DFT results

When NaCu2N [#123] is calculated with vdW-DF-cx (remark: doubtful: it includes the strain energy of another functional's geometry), the mixing enthalpy with respect to Pm-3m Cu3N and Pm-3m Na3N is -139.7 meV atom⁻¹.